Computed values

ordered Mg₀.₅Hg₀.₅Se [Pmn2₁, no. 31], holes; HSE06+SOC; Seebeck coefficient at 300 K (doping 1e+18 per cm³) 443 μV/K; Seebeck coefficient at 300 K (doping 1e+19 per cm³) 253 μV/K; Seebeck coefficient at 300 K (doping 1e+20 per cm³) 106 μV/K; Seebeck coefficient at 300 K (doping 1e+21 per cm³) 37 μV/K
Sr5Nb4O15 [P-3m1]; DFT (r2SCAN); energy of formation -3.20 eV per atom
MgMn₂SnO₆ [R3, no. 146]; r2SCAN+U; energy of formation -2.17 eV per atom
TbPS [Pnma], at 600 K; DFT (r2SCAN); median free path (heat carriers) 15 nm; median speed (heat carriers) 2.5 km/s; median lifetime (heat carriers) 6.1 ps